First-principles data

1. SrRhIrGe2 (space group P4/nmm): DFT (r2SCAN) average QTAIM atomic volume of Sr 17.0 Å^3, average QTAIM atomic volume of Rh 20.1 Å^3, average QTAIM atomic volume of Ir 24.4 Å^3, average QTAIM atomic volume of Ge 16.2 Å^3
2. Pd2Cu (space group P63/mmc, hexagonal): DFT (r2SCAN) plasma energy ħω_p 4.27 eV, rms band velocity at the Fermi level 2.86 ×10⁵ m/s, product of electrical resistivity ρ and carrier mean free path λ 10.3 ×10⁻¹⁶ Ω m², lowest plasma frequency ωp 3.45 eV, ωp,max 5.56 eV, ρλ product along the best axis 5.90 ×10⁻¹⁶ Ω m²
3. MoPd3 (space group R-3m, rhombohedral): DFT (r2SCAN) DOS(EF) 1.17 per eV per atom
4. PtSnGe (space group F-43m): DFT (r2SCAN) atomic volume 20.5 Å³/atom